Simulation summary

| crystal | method | remark | 0 K thermochemical threshold energy [eV] |
|---|---|---|---|
| process RuH₃(g) + e⁻ → RuH₂⁺(g, rearranged) + H(g) + 2e⁻ | PBE0-D3(BJ)//ωB97X-D3(BJ) | not checked against measurements | 9.87 |